{"compound": "Mg5Se4Te", "space_group": "I-4m2, no. 119", "system": "(100) face, 6.4 Å slab", "method": "r²SCAN", "valence band maximum below the vacuum level [eV]": 5.61}
{"compound": "GaInSSe", "space_group": "Pmn2_1, no. 31", "system": "(100) face, 9.7 Å slab", "method": "r²SCAN", "γ_surf [J/m^2]": 0.57}
{"compound": "AsMoNi", "space_group": "P-62m, no. 189", "system": "phosphorus replacing arsenic (3-fold site), 1 of 9 replaced", "method": "r²SCAN", "DOS within ~0.4 eV of EF [states/eV per atom]": 0.671}
{"compound": "ScWN3", "space_group": "P21/m", "system": "(010) surface, 5.2 Å film", "method": "HSE", "theoretical band gap [eV]": 2.16}
{"compound": "Pd3Bi", "space_group": "Pmma", "system": "P substituting for Bi (site 2 of 2), 1 in 8", "method": "PET-OMat-S (machine-learned potential)", "substitution energy E_sub [eV]": 0.41}
{"compound": "Co3Mo", "space_group": "I4/mmm, no. 139", "system": "neutral vacant molybdenum site, 32-atom supercell", "method": "r²SCAN", "average outward displacement of the defect's nearest neighbors [angstrom]": -0.093, "maximum host-atom displacement [angstrom]": 0.104}
{"compound": "NbSi", "space_group": "P213", "system": "(001) surface, 5.0 Å film", "method": "optB88-vdW", "remark": "doubtful: it includes the strain energy of another functional's geometry", "γ_surf [J/m^2]": 2.05}
{"compound": "C4MoTi6V", "space_group": "R3m, no. 160", "system": "neutral vacant carbon site (next to 6 Ti), 24-atom supercell", "method": "HISS", "DOS within ~0.4 eV of EF [states/eV per atom]": 0.573}